DFT results

| Formula | Symmetry | Functional | Result |
|---|---|---|---|
| Rb2MoAs2O9 | P-1 | DFT (r2SCAN) | static ε_r 8.8 |
| ZnAl2GeN4 | #121 | DFT (r2SCAN) | centre wavenumber of the strongest Raman band 747 cm⁻¹; area fraction of the most intense Raman line in per cent 48; scattering efficiency of the strongest Raman-active phonon 93 ×10⁻⁹ per cm per sr; differential Raman cross section per unit volume summed over all lines 200 ×10⁻⁹ per cm per sr; average ion-clamped dielectric constant 4.86 |